Formula & Space group & measured & Theory & Result \\
\hline
MgSbO$_{4}$B & Pnma & - & HSE06 & theoretical least direct gap 4.76 eV; theoretical band gap with spin-orbit coupling 4.63 eV \\
LuLi$_{2}$ON & P3m1 & - & r²SCAN & theoretical least direct gap 4.16 eV \\
LiGaH4 & I41/a & - & r2SCAN+rVV10 & theoretical least direct gap 4.22 eV \\
LiCrSe2 & R-3m & - & HSE06 & theoretical least direct gap 2.18 eV \\
BiPbO$_{2}$I & I4mm & - & HSE06 & theoretical least direct gap 3.07 eV; density 8.45 g/cm³ \\
LiNaSO$_{4}$ & P31c & - & r²SCAN & theoretical least direct gap 5.63 eV \\
Sc2TeS2 & Immm & - & HSE06 & theoretical least direct gap 2.13 eV \\
1T-SnSe$_{2}$ & P-3m1 & smallest direct gap 1.62 eV (CdI2 type, single crystal, 300 K, forbidden direct transitions, optical absorption edge) & r2SCAN+rVV10 & theoretical least direct gap 1.45 eV \\